Simulation summary

formula, space group, system, theory, remark, result
interstitial O in amorphous In-Ga-Zn oxide (In:Ga:Zn = 3:1:1), -, "at a site where it rests at charge 0 as a peroxide ion, with O bonded to Zn at 1.96 Å, In at 2.22 Å, In at 2.26 Å, and O bonded to Ga at 2.03 Å, Zn at 2.05 Å, In at 2.59 Å", HISS, "a learned potential made the glass; not checked against measurements, and a related check on crystals missed; one site in one model", (0/2-) thermodynamic transition level below the conduction band edge 1.32 eV; (0/2-) thermodynamic transition level above the valence band edge 1.80 eV
"partially Cl-substituted Si(111):H (one H per top Si atom, 2.6 H nm⁻² exchanged for Cl)", -, "removal of one surface atom as SiCl2(g), 1.15 nm² cell", RPBE//r2SCAN+rVV10, not checked against measurements; an upper bound, "lowest removal energy found among the sites, with any ligands supplied by the surface 5.40 eV"
"dehydrated a-SiO2 (strained, exposed Si sites, 1.4 free OH nm⁻²)", -, "C atom (bonded to H and 2 N) of intact adsorbed imidazole, coverage 0.69 per nm²", PBEsol ΔSCF on r2SCAN+rVV10 geometries, "its lab check passed, but had no case like this; one small patch, and a learned potential made the glass; the surface is metastable, as it has a lower form", carbon 1s ionisation energy referred to the adsorbate-free surface's vacuum level after calibration against a single measured line 293.69 eV
beta-Si3N4, P63/m, In on Si's site, HSE06 hybrid DFT, a lower state may be missing; the host's gap may be too narrow; not checked against measurements, (0/-) thermodynamic transition level above the valence band edge 0.63 eV; (0/-) thermodynamic transition level below the conduction band edge 5.13 eV